First-principles data

formula & space group & theory & shear modulus [GPa] & tensile modulus [GPa] & Poisson's ratio ν & theoretical density [g/cm3] & bulk modulus (K) [GPa] & universal anisotropy index A^U \\
\hline
hexagonal Ba₃Ga₂Al₄ & P6̄m2, no. 187 & r2SCAN & 27.3 & 66.4 & 0.21 & 3.99 & 37.8 & 0.15 \\